Computed values

r2SCAN with spin–orbit coupling gives lacunar spinel GaTa4Se8 (r2SCAN-relaxed structure) an average carrier speed at the Fermi level of 1.39 ×10⁵ m/s.